Computed values

We ran r2SCAN+rVV10 on Sc3Sb2Te in P6_3/mmc, hexagonal and found that its average QTAIM charge of Sc is 1.57 e, its average QTAIM charge of Sb is -1.67 e and its average QTAIM charge of Te is -1.35 e.
We ran DFT-r2SCAN on AgGeSbO5 in C2/c and found that its average QTAIM charge of Ag is 0.72 e, its average QTAIM charge of Ge is 2.50 e, its average QTAIM charge of Sb is 3.16 e and its average QTAIM charge of O is -1.28 e.